Calculated properties

Calculations on initially unpassivated, dimerized silicon (100) in the buckled p(2×2) structure, after taking up 3.4 HCl per nm² by adsorption (1.18 nm² cell) with r2SCAN+rVV10 (remark: from a provisional projection) yield an average Cl–Si ICOHP of added Cl bonded to 1 Si of -7.06 eV and an avg. Cl-Si bond order from ICOBI, added Cl on 1 Si of 0.89.

With r2SCAN+rVV10, we obtain for a reorganized amorphous SiO2 surface with free OH sites after HCl adsorption to a coverage of 4.1 nm⁻² (1.45 nm² cell) (remark: a rebuilt layer, which a real surface needn't reach; from a provisional projection; one patch of a glass that a learned potential made) an average Cl–Si ICOHP of added Cl bonded to 1 Si of -8.05 eV and an avg. Cl-Si bond order from ICOBI, added Cl on 1 Si of 0.90.

Calculations on H-capped Si0.5Ge0.5(100)-(2×1) (one H per dimer atom) after uptake of 2.4 HCl per nm² (1.23 nm² cell) with r2SCAN+rVV10 (remark: a rebuilt layer, which a real surface needn't reach; from a provisional projection; one random arrangement of the alloy) yield an average Cl–Si ICOHP of added Cl bonded to 1 Si of -7.25 eV and an avg. Cl-Si bond order from ICOBI, added Cl on 1 Si of 0.89.

Calculations on a-Si3N4 with mixed NH2/NH termination (restructured, 0.9 NH2 groups/nm² exchanged for Cl) (1.16 nm² cell) with r2SCAN+rVV10 (remark: from a provisional projection; one patch of a glass that a learned potential made) yield an average Cl–Si ICOHP of added Cl bonded to 1 Si of -6.71 eV and an avg. Cl-Si bond order from ICOBI, added Cl on 1 Si of 0.76.